DFT results

Formula & Space group & Functional & Crystal density [g/cm³] & E_compound − E_competing phases [meV/atom] & Cohesive energy Ec [eV/atom] & Total density of states (TDOS) at EF [per eV per atom] \\
\hline
intermetallic SrInBi & Pnma & r2SCAN+rVV10 & 6.56 & 15 & 3.08 & 0.17 \\
thallium indium telluride TlInTe & P21/c & r2SCAN+rVV10 & 7.90 & 24 & 2.80 & 0.02 \\